{"compound": "Sr2CdZn4Sn3", "space_group": "P-4m2", "method": "DFT-r2SCAN", "states at the Fermi level per eV per atom of its element (Sr 4d)": 0.33, "states at the Fermi level per eV per atom of its element (Cd 4d)": 0.009, "states at the Fermi level per eV per atom of its element (Zn 3d)": 0.009, "states at the Fermi level per eV per atom of its element (Sn 5s)": 0.025, "states at the Fermi level per eV per atom of its element (Sn 5p)": 0.39}
{"compound": "LaMg2Al9", "space_group": "R-3m", "method": "DFT-r2SCAN", "states at the Fermi level per eV per atom of its element (La 5d)": 0.90, "states at the Fermi level per eV per atom of its element (La 4f)": 0.14, "states at the Fermi level per eV per atom of its element (Al 3p)": 0.32}
{"compound": "CaNi2In9", "space_group": "P6/mmm", "method": "DFT-r2SCAN", "states at the Fermi level per eV per atom of its element (Ca 3d)": 0.32, "states at the Fermi level per eV per atom of its element (Ni 3d)": 0.56, "states at the Fermi level per eV per atom of its element (In 5s)": 0.15, "states at the Fermi level per eV per atom of its element (In 5p)": 0.23}
{"compound": "Co3Ge2", "space_group": "P-6m2", "method": "DFT-r2SCAN", "states at the Fermi level per eV per atom of its element (Co 3d)": 1.23, "states at the Fermi level per eV per atom of its element (Ge 4s)": 0.032, "states at the Fermi level per eV per atom of its element (Ge 4p)": 0.26}
{"compound": "perovskite CaPdH3", "space_group": "Pm-3m", "method": "DFT-r2SCAN", "states at the Fermi level per eV per atom of its element (Ca 3d)": 0.20, "states at the Fermi level per eV per atom of its element (Pd 4d)": 0.20, "states at the Fermi level per eV per atom of its element (H 1s)": 0.052}
{"compound": "Ti5Zn6In", "space_group": "Immm", "method": "DFT-r2SCAN", "states at the Fermi level per eV per atom of its element (Ti 3d)": 0.73, "states at the Fermi level per eV per atom of its element (Zn 3d)": 0.011, "states at the Fermi level per eV per atom of its element (In 5s)": 0.039, "states at the Fermi level per eV per atom of its element (In 5p)": 0.19}
{"compound": "MgRh7", "space_group": "Fm-3m", "method": "DFT-r2SCAN", "states at the Fermi level per eV per atom of its element (Rh 4d)": 1.03}
{"compound": "CuZnGa3", "space_group": "P-1", "method": "DFT-r2SCAN", "states at the Fermi level per eV per atom of its element (Cu 3d)": 0.089, "states at the Fermi level per eV per atom of its element (Zn 3d)": 0.010, "states at the Fermi level per eV per atom of its element (Ga 4s)": 0.021, "states at the Fermi level per eV per atom of its element (Ga 4p)": 0.27}
{"compound": "In2RhS4", "space_group": "Imma", "method": "DFT-r2SCAN", "states at the Fermi level per eV per atom of its element (In 5s)": 0.16, "states at the Fermi level per eV per atom of its element (In 5p)": 0.10, "states at the Fermi level per eV per atom of its element (Rh 4d)": 0.67, "states at the Fermi level per eV per atom of its element (S 3p)": 0.14}
{"compound": "SrCaGa2Sn2", "space_group": "P6_3/mmc", "method": "DFT-r2SCAN", "states at the Fermi level per eV per atom of its element (Sr 4d)": 0.21, "states at the Fermi level per eV per atom of its element (Ca 3d)": 0.27, "states at the Fermi level per eV per atom of its element (Ga 4s)": 0.062, "states at the Fermi level per eV per atom of its element (Ga 4p)": 0.19, "states at the Fermi level per eV per atom of its element (Sn 5s)": 0.011, "states at the Fermi level per eV per atom of its element (Sn 5p)": 0.17}
{"compound": "PdSi2P3", "space_group": "Imm2", "method": "DFT-r2SCAN", "states at the Fermi level per eV per atom of its element (Pd 4d)": 0.25, "states at the Fermi level per eV per atom of its element (Si 3p)": 0.029, "states at the Fermi level per eV per atom of its element (P 3p)": 0.094}
{"compound": "Ni2CuAl", "space_group": "I4/mmm", "method": "DFT-r2SCAN", "states at the Fermi level per eV per atom of its element (Ni 3d)": 0.30, "states at the Fermi level per eV per atom of its element (Cu 3d)": 0.11, "states at the Fermi level per eV per atom of its element (Al 3p)": 0.23}